First-principles data

With WC, we obtain for the AuAg(11-20) surface (space group P-6m2) (d_slab = 5.7 Å) a vacuum work function of 4.6 eV. With HSE06, we obtain for the InAlSe2(010) surface (space group C2/c) (d_slab = 12.1 Å) a γ_surf of 0.2 J/m2. Calculations on TaNb3Mo4 (space group P2/m) with r2SCAN+SOC yield a D(E) averaged from about 0.4 eV below to about 0.4 eV above EF of 0.719 states/eV per atom. Calculations on a neutral C vacancy in MgY2ScC (space group P4/mmm) (30-atom cell, from the pure elements) with PBEsol yield a formation energy of 1.0 eV. Calculations on chlorine incorporated on the oxygen sublattice (Cl(O)) (next to 2 Ir and 1 Ru) in RuIrO4 (space group Cmmm) (1 of 16 replaced) with HSE06 yield a D(E) averaged from about 0.4 eV below to about 0.4 eV above EF of 0.305 states/eV per atom. Calculations on MgFeSn2O6 (space group R3) with r2SCAN+rVV10 (remark: doubtful: the run may have ended in a false, metastable or unconverged electronic or spin state) yield a D(E) averaged from about 0.4 eV below to about 0.4 eV above EF of 0.286 states/eV per atom, a spin polarization P close to the Fermi level of -94.77 % and a highest spin magnetic moment among all atomic sites of 3.591 Bohr magnetons. With PET-OMat-S+D3(BJ) (machine-learned potential), we obtain for the neutral sulfur self-interstitial (S(i)) in Cd2ZnS3 (space group Pmn2_1) (24-atom cell, μi = μi(pure element)) a formation energy of 1.4 eV. With HSE06, we obtain for N substituting for P in MgGeP2 (space group I-42d) (1 in 16) a lattice parameter along the a axis of 5.710 Å, a unit-cell edge length c of 10.37 Å, a mean dopant-site bond length (CN = 4) of 2.058 Å and a lattice volume change on a per-atom basis of -4.021 %.